Computed values

We ran revPBE on cubic perovskite TiBaO3 (remark: doubtful: it includes the strain energy of another functional's geometry) and found that its E − E(P4mm) is 9.30 meV per atom.
When lead zirconium oxide (PbZrO3) (I4/m, no. 87) is calculated with PBEsol (remark: doubtful: it includes the strain energy of another functional's geometry), the E − E(P4mm) is 61.16 meV per atom.
We ran PW91 on barium zirconium titanium oxide (Ba2ZrTiO6) (Fm-3m, no. 225) (remark: doubtful: it includes the strain energy of another functional's geometry) and found that its E − E(P4mm) is 5.10 meV per atom.
We ran WC on cubic PbTiO3 (Pm-3m) (started as Pmmm) (remark: doubtful: it includes the strain energy of another functional's geometry) and found that its E − E(P4mm) is 15.33 meV per atom.
We ran LDA on sodium bismuth oxide (NaBiO2) (P63/mmc, no. 194) and found that its E − E(P4mm) is 126.1 meV per atom.
We ran PBE on strontium hafnium oxide (SrHfO3) (Amm2, no. 38) (remark: doubtful: it includes the strain energy of another functional's geometry) and found that its E − E(P4mm) is 0.03 meV per atom.